Calculated properties

| Compound | Symmetry | Theory | Remark | Formation energy [eV/atom] | lab value |
|---|---|---|---|---|---|
| tetragonal Cs3RbO2 | P-4m2, #115 | optB88-vdW | - | -1.19 | - |
| Hf2SnGeO8 | Cmmm | vdW-DF | - | -2.61 | - |
| rhombohedral AuAg | R-3m, #166 | SCAN+rVV10 | - | -0.07 | Ag0.5Au0.5 (alloy, Fm-3m): formation enthalpy = -0.95 kcal/mol (solid solution) |
| PbZnSSe | P2/m | HSE06 | doubtful: it includes the strain energy of another functional's geometry | -0.37 | - |
| trigonal ZnGe3C2 | P3m1, #156 | r²SCAN | - | 0.76 | - |
| tetragonal Ti2Fe2Rh2InAl | P-4m2, #115 | PET-OMat-S (machine-learned potential) | - | -0.56 | - |
| rhombohedral Cd2Sn5S7 | R3m, #160 | r²SCAN | - | -0.38 | - |
| tetragonal LiFeS2 | I-42d, #122 | r²SCAN | - | -0.96 | - |
| rhombohedral CuInHf2O6 | R3, #146 | PBEsol | - | -2.50 | - |
| rhombohedral LaGaH6 | R-3m, #166 | PBEsol | - | -0.18 | - |
| triclinic KCdFBrCl | P1, #1 | PBEsol | - | -1.77 | - |
| cubic MgZr3C | Pm-3m, #221 | r²SCAN | - | -0.44 | - |